Calculated properties

We ran DFT-r2SCAN on Nb4Ir3Pt (P2/m) and found that its stiffness coefficient c44 is 79.0 GPa, its stiffness coefficient c55 is 138 GPa, its stiffness coefficient c66 is 109 GPa, its stiffness coefficient c15 is 4.1 GPa, its stiffness coefficient c25 is 26.5 GPa and its stiffness coefficient c35 is 4.6 GPa.

When YPd4Sn3 (Pm) is calculated with DFT-r2SCAN, the stiffness coefficient c46 is 9.5 GPa.

When HfFeGa5 (P4/mmm) is calculated with DFT-r2SCAN, the stiffness coefficient c11 is 202 GPa, the stiffness coefficient c12 is 37.5 GPa, the stiffness coefficient c13 is 77.9 GPa, the stiffness coefficient c33 is 184 GPa, the stiffness coefficient c44 is 57.5 GPa and the stiffness coefficient c66 is 47.0 GPa.

We ran DFT-r2SCAN on TiVCP (P-6m2) and found that its stiffness coefficient c11 is 367 GPa, its stiffness coefficient c12 is 119 GPa, its stiffness coefficient c13 is 142 GPa, its stiffness coefficient c33 is 423 GPa and its stiffness coefficient c44 is 208 GPa.

We ran DFT-r2SCAN on ScMgAl (P63/mmc) and found that its stiffness coefficient c11 is 142 GPa, its stiffness coefficient c12 is 37.0 GPa, its stiffness coefficient c13 is 30.8 GPa, its stiffness coefficient c33 is 122 GPa and its stiffness coefficient c44 is 53.0 GPa.

When AlCr₆Si (Pm3̄) is calculated with DFT-r2SCAN, the stiffness coefficient c11 is 258 GPa, the stiffness coefficient c12 is -2.5 GPa and the stiffness coefficient c44 is 118 GPa.

We ran r2SCAN+U on CoPb₂TeO₆ (P1̄) and found that its stiffness coefficient c24 is -0.9 GPa, its stiffness coefficient c25 is -4.3 GPa, its stiffness coefficient c26 is 20.4 GPa, its stiffness coefficient c34 is -7.9 GPa, its stiffness coefficient c35 is 6.8 GPa and its stiffness coefficient c36 is -13.9 GPa.

We ran DFT-r2SCAN on TaPt2Cu (Pmmn) and found that its stiffness coefficient c11 is 402 GPa, its stiffness coefficient c12 is 137 GPa, its stiffness coefficient c13 is 201 GPa, its stiffness coefficient c22 is 471 GPa, its stiffness coefficient c23 is 165 GPa and its stiffness coefficient c33 is 414 GPa.

When V₂CaO₄ (P2₁/m) is calculated with r2SCAN+U, the stiffness coefficient c11 is 243 GPa, the stiffness coefficient c12 is 68.0 GPa, the stiffness coefficient c13 is 83.1 GPa, the stiffness coefficient c22 is 260 GPa, the stiffness coefficient c23 is 61.3 GPa and the stiffness coefficient c33 is 265 GPa.

We ran DFT-r2SCAN on RhFe₂Cr (I4̄m2) and found that its stiffness coefficient c11 is 208 GPa, its stiffness coefficient c12 is 154 GPa, its stiffness coefficient c13 is 125 GPa, its stiffness coefficient c33 is 235 GPa, its stiffness coefficient c44 is 95.1 GPa and its stiffness coefficient c66 is 111 GPa.

We ran DFT-r2SCAN on ZnO (Pbca) and found that its stiffness coefficient c44 is 34.1 GPa, its stiffness coefficient c55 is 37.7 GPa and its stiffness coefficient c66 is 39.6 GPa.

When Ag₂Pt₂Pd₅ (P1̄) is calculated with DFT-r2SCAN, the stiffness coefficient c11 is 278 GPa, the stiffness coefficient c12 is 139 GPa, the stiffness coefficient c13 is 123 GPa, the stiffness coefficient c22 is 281 GPa, the stiffness coefficient c23 is 125 GPa and the stiffness coefficient c33 is 283 GPa.

When Sr2ZnSbAs (Cmc21) is calculated with r2SCAN+rVV10, the stiffness coefficient c44 is 17.0 GPa, the stiffness coefficient c55 is 35.7 GPa and the stiffness coefficient c66 is 35.0 GPa.

We ran DFT-r2SCAN on ζ-V₂O₅ (C2/m) and found that its stiffness coefficient c46 is -9.5 GPa.

We ran DFT-r2SCAN on In₃Pt₂Ti₃ (P6̄2m) and found that its stiffness coefficient c11 is 218 GPa, its stiffness coefficient c12 is 100 GPa, its stiffness coefficient c13 is 97.5 GPa, its stiffness coefficient c33 is 186 GPa and its stiffness coefficient c44 is 69.0 GPa.

We ran DFT-r2SCAN on GdOsB2 (Pnma) and found that its stiffness coefficient c11 is 356 GPa, its stiffness coefficient c12 is 94.9 GPa, its stiffness coefficient c13 is 137 GPa, its stiffness coefficient c22 is 412 GPa, its stiffness coefficient c23 is 146 GPa and its stiffness coefficient c33 is 368 GPa.

We ran DFT-r2SCAN on Sc₂Ba₂O₅ (Pnma) and found that its stiffness coefficient c44 is 56.3 GPa, its stiffness coefficient c55 is 48.1 GPa and its stiffness coefficient c66 is 57.9 GPa.

When W₂Mn₂Ca₃O₁₂ (P1) is calculated with r2SCAN+U, the stiffness coefficient c44 is 90.2 GPa, the stiffness coefficient c55 is 78.3 GPa, the stiffness coefficient c66 is 73.7 GPa, the stiffness coefficient c14 is 7.1 GPa, the stiffness coefficient c15 is -6.6 GPa and the stiffness coefficient c16 is -24.8 GPa.

When dehydroxylated pyrophyllite (Al2Si4O11) (P-1) is calculated with r2SCAN+rVV10, the stiffness coefficient c44 is 26.9 GPa, the stiffness coefficient c55 is 12.8 GPa, the stiffness coefficient c66 is 69.3 GPa, the stiffness coefficient c14 is -3.4 GPa, the stiffness coefficient c15 is 5.9 GPa and the stiffness coefficient c16 is -4.0 GPa.

When BiZn2O2(PO4) (Pnma) is calculated with DFT-r2SCAN, the stiffness coefficient c44 is 31.4 GPa, the stiffness coefficient c55 is 48.9 GPa and the stiffness coefficient c66 is 21.7 GPa.

We ran DFT-r2SCAN on SnCdCu₂Se₂S₂ (C2) and found that its stiffness coefficient c11 is 95.3 GPa, its stiffness coefficient c12 is 56.4 GPa, its stiffness coefficient c13 is 44.3 GPa, its stiffness coefficient c22 is 85.1 GPa, its stiffness coefficient c23 is 57.2 GPa and its stiffness coefficient c33 is 96.1 GPa.

When Eu₂OI₂ (Ibam) is calculated with r2SCAN+rVV10, the stiffness coefficient c44 is 8.2 GPa, the stiffness coefficient c55 is 23.8 GPa and the stiffness coefficient c66 is 7.5 GPa.

When BiMgO(AsO4) (P-1) is calculated with DFT-r2SCAN, the stiffness coefficient c24 is 5.8 GPa, the stiffness coefficient c25 is 5.4 GPa, the stiffness coefficient c26 is 4.1 GPa, the stiffness coefficient c34 is 7.3 GPa, the stiffness coefficient c35 is -12.4 GPa and the stiffness coefficient c36 is 15.0 GPa.

When La2MgNi3Sn4 (P-4m2) is calculated with DFT-r2SCAN, the stiffness coefficient c11 is 147 GPa, the stiffness coefficient c12 is 42.3 GPa, the stiffness coefficient c13 is 70.0 GPa, the stiffness coefficient c33 is 121 GPa, the stiffness coefficient c44 is 42.9 GPa and the stiffness coefficient c66 is 42.3 GPa.

We ran r2SCAN+rVV10 on BaPdBiSb (Cmcm) and found that its stiffness coefficient c44 is 24.3 GPa, its stiffness coefficient c55 is 22.1 GPa and its stiffness coefficient c66 is 28.8 GPa.

We ran r2SCAN+rVV10 on V₇Te₁₂ (C2/m) and found that its stiffness coefficient c46 is -0.7 GPa.

We ran DFT-r2SCAN on Ti₆ON₅ (C2/m) and found that its stiffness coefficient c44 is 199 GPa, its stiffness coefficient c55 is 194 GPa, its stiffness coefficient c66 is 170 GPa, its stiffness coefficient c15 is -25.7 GPa, its stiffness coefficient c25 is 30.6 GPa and its stiffness coefficient c35 is 3.1 GPa.

We ran DFT-r2SCAN on GaZnSr (C2/m) and found that its stiffness coefficient c11 is 74.9 GPa, its stiffness coefficient c12 is 27.7 GPa, its stiffness coefficient c13 is 16.9 GPa, its stiffness coefficient c22 is 101 GPa, its stiffness coefficient c23 is 27.1 GPa and its stiffness coefficient c33 is 78.7 GPa.

We ran DFT-r2SCAN on CuMgScSe3 (Cmcm) and found that its stiffness coefficient c11 is 147 GPa, its stiffness coefficient c12 is 34.3 GPa, its stiffness coefficient c13 is 26.7 GPa, its stiffness coefficient c22 is 110 GPa, its stiffness coefficient c23 is 38.0 GPa and its stiffness coefficient c33 is 97.4 GPa.

When In₄AuPdSr₂ (Amm2) is calculated with DFT-r2SCAN, the stiffness coefficient c44 is 22.6 GPa, the stiffness coefficient c55 is 22.6 GPa and the stiffness coefficient c66 is 48.1 GPa.

We ran DFT-r2SCAN on YRhGa5 (P4/mmm) and found that its stiffness coefficient c11 is 182 GPa, its stiffness coefficient c12 is 34.7 GPa, its stiffness coefficient c13 is 63.8 GPa, its stiffness coefficient c33 is 177 GPa, its stiffness coefficient c44 is 51.9 GPa and its stiffness coefficient c66 is 38.2 GPa.

When ScBiO₃ (R3̄) is calculated with DFT-r2SCAN, the stiffness coefficient c15 is 7.0 GPa.